Simulation summary

formula; case; functional; remark; result
reaction IrCp(CO)2* → IrCp(CO)* + CO* on Ir(111) precovered with 5.0 O per nm²; 1.61 nm² cell; harmonic transition-state theory on RPBE//rev-vdW-DF2; "an adsorbate's ring lies on the surface, and has nearly left its metal; may be too fast, as any rise to the separated fragments isn't counted"; "lg(k_fwd/s⁻¹) at 200 °C 7.6; lg(k_fwd/s⁻¹) at 300 °C 8.6; lg(k_fwd/s⁻¹) at 400 °C 9.3"
conversion of surface-bound HCHO to surface-bound HCO and one H adatom on Rh(111) with acac preadsorbed at an areal density of 1.9 nm⁻²; 1.57 nm² cell, acac: acetylacetonate; harmonic transition-state theory on optB88-vdW//rev-vdW-DF2; the same calculation in rev-vdW-DF2 missed its lab check on clean surfaces' barriers; "lg(k_fwd/s⁻¹) at 200 °C 12.1; lg(k_fwd/s⁻¹) at 300 °C 12.3; lg(k_fwd/s⁻¹) at 400 °C 12.4; log10 of the reverse rate coefficient in s⁻¹ per surface site at 300 °C, for unit coverages of the reacting species 8.5"
reaction Mo(PhEt)2* → Mo(PhEt)* + PhEt* on Mo(321) precovered with 9.0 NH per nm²; 1.67 nm² cell, PhEt: ethylbenzene; harmonic transition-state theory on rev-vdW-DF2; "this method missed its lab check on clean surfaces' barriers; the saddle has no imaginary mode on a rigid slab; the layer rearranges into a higher form than its reference, and a lower one may exist; the search may have missed a lower arrangement of the layer; getting through the layer probably has a higher barrier; may be too fast, as any rise to the separated fragments isn't counted"; "lg(k_fwd/s⁻¹) at 200 °C 10.9; lg(k_fwd/s⁻¹) at 300 °C 10.9; lg(k_fwd/s⁻¹) at 400 °C 10.9; log10 of the reactive uptake coefficient at 300 °C, excluding site blocking by the layer -1.4"
the reaction Si2H6* → SiH3SiH2* + H* on Si-terminated PtSi(011) (axes b < a < c) precovered with 3.8 CH2CHCH2 per nm²; 1.58 nm² cell; harmonic transition-state theory on rev-vdW-DF2; "this method missed its lab check on clean surfaces' barriers; the saddle has no imaginary mode on a rigid slab; the barrier may be too low, as DFT didn't follow the whole path"; "lg(k_fwd/s⁻¹) at 200 °C 4.9; lg(k_fwd/s⁻¹) at 300 °C 5.9; lg(k_fwd/s⁻¹) at 400 °C 6.6; log10 of the reverse rate coefficient in s⁻¹ per surface site at 300 °C, for unit coverages of the reacting species 2.2; log10 of the reactive uptake coefficient at 300 °C, excluding site blocking by the layer -6.2"
reaction Sc(Me-amd)3* → Sc(Me-amd)2* + Me-amd* on Al/Sc-terminated Al3Sc(111) precovered with 6.9 CH3 per nm²; 2.03 nm² cell, Me-amd: N,N'-dimethylacetamidinate; harmonic transition-state theory on optB88-vdW//rev-vdW-DF2; "the same calculation in rev-vdW-DF2 missed its lab check on clean surfaces' barriers; the layer rearranges into a higher form than its reference, and a lower one may exist; no saddle, and the path may rise further; may be too fast, as any rise to the separated fragments isn't counted"; "lg(k_fwd/s⁻¹) at 200 °C -6.3; lg(k_fwd/s⁻¹) at 300 °C -3.8; lg(k_fwd/s⁻¹) at 400 °C -2.1; log10 of the reactive uptake coefficient at 300 °C, excluding site blocking by the layer -13.2"
the reaction HfH(cyclo[CCHCHCHCH])CpCl* → Hf(cyclo[CCHCHCHCH])CpCl* + H* on Hf/N-terminated HfN(100); -; harmonic transition-state theory on rev-vdW-DF2; this method missed its lab check on barriers; "lg(k_fwd/s⁻¹) at 200 °C 5.4; lg(k_fwd/s⁻¹) at 300 °C 6.8; lg(k_fwd/s⁻¹) at 400 °C 7.8; log10 of the reverse rate coefficient in s⁻¹ per surface site at 300 °C, for unit coverages of the reacting species 10.1"
reaction Si2H6* → 2 SiH3* on Si-terminated tetragonal WSi2(112) precovered with 12.9 O per nm²; 1.24 nm² cell; harmonic transition-state theory on RPBE//rev-vdW-DF2; "the surface itself rearranges; may include a further rebuilding of the surface; only an estimate, as no saddle converged; the reactant is unbound in this method, so this means little"; "lg(k_fwd/s⁻¹) at 200 °C -18.0; lg(k_fwd/s⁻¹) at 300 °C -12.4; lg(k_fwd/s⁻¹) at 400 °C -8.6"
reaction OH* → H* + O* on Ru/Si-terminated CsCl-type RuSi(110) precovered with 13.4 O per nm²; 0.97 nm² cell; harmonic transition-state theory on r2SCAN+rVV10//rev-vdW-DF2; "the same calculation in rev-vdW-DF2 missed its lab check on clean surfaces' barriers; the surface itself rearranges; the layer rearranges into a lower form than its reference; the layer has a lower arrangement that the search missed; the barrier may be too high, as the path starts above the reactants' lowest state; counts from the reactant's rearranged layer; the top may be too high, as its layer is in a higher form than the reactant's; may include a further rebuilding of the surface"; "lg(k_fwd/s⁻¹) at 200 °C -5.9; lg(k_fwd/s⁻¹) at 300 °C -2.7; lg(k_fwd/s⁻¹) at 400 °C -0.4"
elementary step CH2CHCH2* → CH2CHCH* + H* on the Al/Cu-terminated θ-CuAl2(101) surface; -; harmonic transition-state theory on optB88-vdW//rev-vdW-DF2; "the same calculation in rev-vdW-DF2 missed its lab check on barriers; the surface itself rearranges"; "lg(k_fwd/s⁻¹) at 200 °C 0.7; lg(k_fwd/s⁻¹) at 300 °C 2.8; lg(k_fwd/s⁻¹) at 400 °C 4.3"
elementary step TaCl5(ads) + Si(ads) → TaCl4(ads) + SiCl(ads) on Si-terminated TaSi2(10-12) at a precoverage of 11.8 Si nm⁻²; 1.53 nm² cell; harmonic transition-state theory on RPBE//rev-vdW-DF2; "a ligand has nearly left the adsorbed molecule; the surface itself rearranges; may be too fast, as any rise to the separated fragments isn't counted"; "log10 of the forward rate constant in s⁻¹ at 200 °C, per site at unit coverages 6.7; log10 of the forward rate constant in s⁻¹ at 300 °C, per site at unit coverages 7.8; log10 of the forward rate constant in s⁻¹ at 400 °C, per site at unit coverages 8.5"
acetylacetonate dissociation into CH3CCHC(CH3)O and O on the Al/Ru-terminated (110) surface of RuAl; acac: acetylacetonate; harmonic transition-state theory on rev-vdW-DF2; this method missed its lab check on barriers; "lg(k_fwd/s⁻¹) at 200 °C 8.3; lg(k_fwd/s⁻¹) at 300 °C 9.1; lg(k_fwd/s⁻¹) at 400 °C 9.8; log10 of the reverse rate coefficient in s⁻¹ per surface site at 300 °C, for unit coverages of the reacting species 3.7"
SiClF(ads) → SiCl(ads) + F(ads) on HfSi(210) (Si termination, b < c < a setting); -; harmonic transition-state theory on optB88-vdW//rev-vdW-DF2; the same calculation in rev-vdW-DF2 missed its lab check on barriers; "lg(k_fwd/s⁻¹) at 200 °C 9.3; lg(k_fwd/s⁻¹) at 300 °C 10.0; lg(k_fwd/s⁻¹) at 400 °C 10.4; log10 of the reverse rate coefficient in s⁻¹ per surface site at 300 °C, for unit coverages of the reacting species 7.2"
reaction Cu(hfac)* + H* → Cu* + Hhfac* on Al/Cu-terminated η2-CuAl(001) (axes b < c < a); Hhfac: hexafluoroacetylacetone (enol), hfac: hexafluoroacetylacetonate; harmonic transition-state theory on optB88-vdW//rev-vdW-DF2; "the same calculation in rev-vdW-DF2 missed its lab check on barriers; the saddle is only one stage's, and another may be higher; DFT didn't follow the whole path"; "log10 of the forward rate constant in s⁻¹ at 200 °C, per site at unit coverages -4.0; log10 of the forward rate constant in s⁻¹ at 300 °C, per site at unit coverages -1.0; log10 of the forward rate constant in s⁻¹ at 400 °C, per site at unit coverages 1.1; log10 of the reverse rate coefficient in s⁻¹ per surface site at 300 °C, for unit coverages of the reacting species 4.9"
CH2CNH(ads) → CHCNH(ads) + H(ads) on the Pt(111) surface; -; harmonic transition-state theory on r2SCAN+rVV10//rev-vdW-DF2; the same calculation in rev-vdW-DF2 missed its lab check on barriers; "lg(k_fwd/s⁻¹) at 200 °C 5.8; lg(k_fwd/s⁻¹) at 300 °C 7.2; lg(k_fwd/s⁻¹) at 400 °C 8.2; log10 of the reverse rate coefficient in s⁻¹ per surface site at 300 °C, for unit coverages of the reacting species 5.8; base-10 logarithm of the reactive sticking coefficient at 300 °C 0.0"
reaction MoH2Cp2* → MoH2(cyclo[CCHCHCHCH])(Cp)* + H* on Si-terminated tetragonal MoSi2(112) precovered with 7.3 H per nm²; 1.65 nm² cell; harmonic transition-state theory on RPBE//rev-vdW-DF2; "the surface itself rearranges; may be too fast, as any rise to the separated fragments isn't counted"; "lg(k_fwd/s⁻¹) at 200 °C -2.3; lg(k_fwd/s⁻¹) at 300 °C 0.2; lg(k_fwd/s⁻¹) at 400 °C 2.0"
the reaction N(CH3)2* → CH3NCH2* + H* on Si/Ti-terminated Ti5Si3(0001); -; harmonic transition-state theory on rev-vdW-DF2; "this method missed its lab check on barriers; the program warned about an electronic state; the saddle has no imaginary mode on a rigid slab; the saddle is mainly another motion than the bond's breaking"; "lg(k_fwd/s⁻¹) at 200 °C 5.8; lg(k_fwd/s⁻¹) at 300 °C 7.1; lg(k_fwd/s⁻¹) at 400 °C 7.9; log10 of the reverse rate coefficient in s⁻¹ per surface site at 300 °C, for unit coverages of the reacting species -5.2"
reaction Al(CH3)2Cl* → Al(CH3)Cl* + CH3* on Al/Ir-terminated IrAl(110) precovered with 9.8 F per nm²; 1.02 nm² cell; harmonic transition-state theory on r2SCAN+rVV10//rev-vdW-DF2; "the same calculation in rev-vdW-DF2 missed its lab check on clean surfaces' barriers; the surface itself rearranges; the layer rearranges into a higher form than its reference, and a lower one may exist; an adsorbed state may be short-lived; it may split as it lands; the layer has a lower arrangement that the search missed; the barrier may be too high, as the path starts above the reactants' lowest state; the saddle has no imaginary mode on a rigid slab; the search may have missed a lower arrangement of the layer; may include a further rebuilding of the surface; an earlier saddle may be higher; may be too fast, as any rise to the separated fragments isn't counted; further bonds break past the saddle"; "lg(k_fwd/s⁻¹) at 200 °C 7.9; lg(k_fwd/s⁻¹) at 300 °C 8.8; lg(k_fwd/s⁻¹) at 400 °C 9.4"
Cl elimination from adsorbed SiHCl3 to adsorbed SiHCl2 on Si-terminated CoSi2(111) already carrying 9.0 Cl/nm²; 1.12 nm² cell; harmonic transition-state theory on optB88-vdW//rev-vdW-DF2; "the same calculation in rev-vdW-DF2 missed its lab check on clean surfaces' barriers; the surface itself rearranges; the barrier may be too high, as the path starts above the reactants' lowest state; the saddle has no imaginary mode on a rigid slab; may include a further rebuilding of the surface; the saddle is mainly another motion than the bond's breaking"; "lg(k_fwd/s⁻¹) at 200 °C -28.2; lg(k_fwd/s⁻¹) at 300 °C -21.2; lg(k_fwd/s⁻¹) at 400 °C -16.3"
Ru(dmbd)(CO)3* → Ru(CH3C(CH)C(CH2)CH3)(CO)3* + H* on Ru(10-15) with 5.9 CO nm⁻² preadsorbed; 1.69 nm² cell, dmbd: 2,3-dimethylbutadiene; harmonic transition-state theory on RPBE//rev-vdW-DF2; may be too fast, as any rise to the separated fragments isn't counted; "lg(k_fwd/s⁻¹) at 200 °C 7.2; lg(k_fwd/s⁻¹) at 300 °C 8.4; lg(k_fwd/s⁻¹) at 400 °C 9.2"
the reaction CH3CH2CH3* → CH3CHCH3* + H* on Al-terminated Ni2Al3(10-11); -; harmonic transition-state theory on r2SCAN+rVV10//rev-vdW-DF2; the same calculation in rev-vdW-DF2 missed its lab check on barriers; "lg(k_fwd/s⁻¹) at 200 °C 1.8; lg(k_fwd/s⁻¹) at 300 °C 3.5; lg(k_fwd/s⁻¹) at 400 °C 4.8; log10 of the reverse rate coefficient in s⁻¹ per surface site at 300 °C, for unit coverages of the reacting species -0.4; base-10 logarithm of the reactive sticking coefficient at 300 °C -8.8"
the reaction ZrCl4* + AlI3* → AlClI3* + ZrCl3* on Al-terminated D023-ZrAl3(110); -; harmonic transition-state theory on rev-vdW-DF2; "this method missed its lab check on barriers; a lower path, on which other bonds change too, may exist; a much lower path may exist; further bonds break past the saddle"; "log10 of the forward rate constant in s⁻¹ at 200 °C, per site at unit coverages -10.4; log10 of the forward rate constant in s⁻¹ at 300 °C, per site at unit coverages -6.2; log10 of the forward rate constant in s⁻¹ at 400 °C, per site at unit coverages -3.3; log10 of the reverse rate coefficient in s⁻¹ per surface site at 300 °C, for unit coverages of the reacting species 6.9"
cleavage of hydrogen from surface-bound CH2CHNCH, with CHCHNCH and H both staying adsorbed, on NiAl(100) terminated by aluminum; -; harmonic transition-state theory on r2SCAN+rVV10//rev-vdW-DF2; the same calculation in rev-vdW-DF2 missed its lab check on barriers; "lg(k_fwd/s⁻¹) at 200 °C 6.1; lg(k_fwd/s⁻¹) at 300 °C 7.3; lg(k_fwd/s⁻¹) at 400 °C 8.2; log10 of the reverse rate coefficient in s⁻¹ per surface site at 300 °C, for unit coverages of the reacting species 2.9"
surface reaction Si2H6(a) → 2 SiH3(a) on Si-terminated NiSi2 (111) precovered with 15.6 Ni per square nanometre; 1.15 nm² cell; harmonic transition-state theory on RPBE//rev-vdW-DF2; "the surface itself rearranges; an adsorbate has partly split"; "lg(k_fwd/s⁻¹) at 200 °C 9.1; lg(k_fwd/s⁻¹) at 300 °C 9.9; lg(k_fwd/s⁻¹) at 400 °C 10.5"
reaction Co(tmeda)Cl2* → Co(tmeda)Cl* + Cl* on Co/Si-terminated CoSi(100) precovered with 2.6 N(CH3)2 per nm²; 1.56 nm² cell, tmeda: tetramethylethylenediamine; harmonic transition-state theory on optB88-vdW//rev-vdW-DF2; "the same calculation in rev-vdW-DF2 missed its lab check on clean surfaces' barriers; an adsorbed state may be short-lived; no saddle was found on the path; may be too fast, as any rise to the separated fragments isn't counted"; "lg(k_fwd/s⁻¹) at 200 °C 13.0; lg(k_fwd/s⁻¹) at 300 °C 13.1; lg(k_fwd/s⁻¹) at 400 °C 13.1"
the reaction Ta((CH3)3CN)(HN(CH3)2)(N(CH3)2)2(NH2)* → Ta((CH3)3CN)(N(CH3)2)2(NH2)* + HN(CH3)2* on N-terminated ε-TaN(10-11); -; harmonic transition-state theory on optB88-vdW//rev-vdW-DF2; "the same calculation in rev-vdW-DF2 missed its lab check on barriers; the barrier may be too low, as DFT didn't follow the whole path"; "lg(k_fwd/s⁻¹) at 200 °C 12.5; lg(k_fwd/s⁻¹) at 300 °C 12.6; lg(k_fwd/s⁻¹) at 400 °C 12.6; log10 of the reverse rate coefficient in s⁻¹ per surface site at 300 °C, for unit coverages of the reacting species -7.3"
reaction SiH3CH3* → CH3* + SiH3* on Ni-terminated δ-Ni2Si(100) (axes b < a < c) precovered with 2.9 PF3 per nm²; 1.05 nm² cell; harmonic transition-state theory on RPBE//rev-vdW-DF2; "it may split as it lands; the barrier may be too high, as the path starts above the reactants' lowest state; the layer rearranges into a higher form than its reference, and a lower one may exist"; "lg(k_fwd/s⁻¹) at 200 °C -5.0; lg(k_fwd/s⁻¹) at 300 °C -2.0; lg(k_fwd/s⁻¹) at 400 °C 0.2"
dissociation of adsorbed Ir(CH2CHCH2) into adsorbed Ir and adsorbed CH2CHCH2 on Si-terminated IrSi(011) (axes b < a < c) precovered with 15.3 Si atoms/nm²; 1.57 nm² cell; harmonic transition-state theory on r2SCAN+rVV10//rev-vdW-DF2; "the same calculation in rev-vdW-DF2 missed its lab check on clean surfaces' barriers; the surface itself rearranges; an adsorbed state may be short-lived; the layer is metastable; no saddle was found on the path"; "lg(k_fwd/s⁻¹) at 200 °C 6.9; lg(k_fwd/s⁻¹) at 300 °C 8.3; lg(k_fwd/s⁻¹) at 400 °C 9.3; log10 of the reverse rate coefficient in s⁻¹ per surface site at 300 °C, for unit coverages of the reacting species 11.8"
reaction Zr(cyclo[CCHCHCHCH])Cl3* → ZrCl3* + cyclo[CCHCHCHCH]* on Si-terminated ZrSi2(021) (axes c < a < b); -; harmonic transition-state theory on rev-vdW-DF2; "this method missed its lab check on barriers; close to its periodic image, so may depend on the cell's size; DFT didn't follow the whole path"; "lg(k_fwd/s⁻¹) at 200 °C 3.1; lg(k_fwd/s⁻¹) at 300 °C 4.6; lg(k_fwd/s⁻¹) at 400 °C 5.7; log10 of the reverse rate coefficient in s⁻¹ per surface site at 300 °C, for unit coverages of the reacting species 2.7"
BH2N(C(CH3)(NCH3))(CH3)* → BHN(C(CH3)(NCH3))(CH3)* + H* on the Ni(111) surface; -; harmonic transition-state theory on optB88-vdW//rev-vdW-DF2; "the same calculation in rev-vdW-DF2 missed its lab check on barriers; a lower, chelated state may have been missed"; "lg(k_fwd/s⁻¹) at 200 °C 11.9; lg(k_fwd/s⁻¹) at 300 °C 12.2; lg(k_fwd/s⁻¹) at 400 °C 12.5"
reaction SiH3Cl* → SiH3* + Cl* on Si-terminated NbSi2(10-12) precovered with 7.8 CH3 per nm²; 1.53 nm² cell; harmonic transition-state theory on optB88-vdW//rev-vdW-DF2; "the same calculation in rev-vdW-DF2 missed its lab check on clean surfaces' barriers; the surface itself rearranges; the layer rearranges into a higher form than its reference, and a lower one may exist; the barrier may be too high, as the path starts above the reactants' lowest state; may include a further rebuilding of the surface; the barrier may be too low, as DFT didn't follow the whole path"; "lg(k_fwd/s⁻¹) at 200 °C 4.6; lg(k_fwd/s⁻¹) at 300 °C 6.0; lg(k_fwd/s⁻¹) at 400 °C 7.0; log10 of the reverse rate coefficient in s⁻¹ per surface site at 300 °C, for unit coverages of the reacting species 1.3"
fragmentation of surface-bound Ni(CH2CHCH2)2 into surface-bound Ni(CH2CHCH2) and CH2CHCH2 on NiSi(111) with Ni/Si termination and a pre-existing Si adlayer of 2.6 atoms nm⁻²; 1.16 nm² cell; harmonic transition-state theory on optB88-vdW//rev-vdW-DF2; "the same calculation in rev-vdW-DF2 missed its lab check on clean surfaces' barriers; may be too fast, as any rise to the separated fragments isn't counted"; "lg(k_fwd/s⁻¹) at 200 °C 10.2; lg(k_fwd/s⁻¹) at 300 °C 10.7; lg(k_fwd/s⁻¹) at 400 °C 11.0; base-10 logarithm of the reactive sticking coefficient at 300 °C 0.0"
Mo(NH2)I4* dissociation to MoI4* + NH2* on β-Mo2N(001) (Mo/N termination); -; harmonic transition-state theory on r2SCAN+rVV10//rev-vdW-DF2; "the same calculation in rev-vdW-DF2 missed its lab check on barriers; close to its periodic image, so may depend on the cell's size; only an estimate, as no saddle converged; a reactant or product has no intact minimum; further bonds break past the saddle"; "lg(k_fwd/s⁻¹) at 200 °C 5.9; lg(k_fwd/s⁻¹) at 300 °C 7.3; lg(k_fwd/s⁻¹) at 400 °C 8.2"